DFT results

Compound  Symmetry  Theory  n(N 2p) per atom summed over filled states  Band center ε_2p − EF of occupied N states [eV]
Hf4Zn2CN  P-3m1  r2SCAN  4.1  -5.65